According to DFT-r2SCAN, an O atom (bonded to 3 In; 2.75 Å from the defect) at an O vacancy holding one H (charge +1; as H on metal; the missing O was bonded to 1 In and 3 Ga; nearest metals Ga at 2.0 Å, Ga at 2.3 Å, Ga at 2.4 Å, In at 2.5 Å and Ga at 3.7 Å) in amorphous InGaZnO4 (remark: such values missed their lab check; a learned potential made the glass) has a ¹⁷O quadrupolar coupling constant C_Q of 4.42 MHz and a quadrupole asymmetry parameter η of 0.54.